rev-vdW-DF2 run on PtSnS₂Se₂ (space group No. 164), (0001) in-plane biaxial strain of +1% (remark: doubtful: it relaxed to a cell whose proportions differ from the given one's by over 8%) finished: theoretical band gap Eg = 0.00 eV
HSE run on Co₂LuLaSi₂ (space group No. 74) (remark: doubtful) finished: theoretical band gap Eg = 0.30 eV
r²SCAN run on PbZn₂YMg (space group No. 119) (remark: without LO-TO splitting) finished: highest phonon wavenumber at q = 0 (without LO–TO splitting) = 260 cm^-1
M11 run on CdCaSrAsSb (space group No. 36), [100] axis strained by +2%, remaining dimensions unchanged finished: theoretical minimum direct band gap = 5.228 eV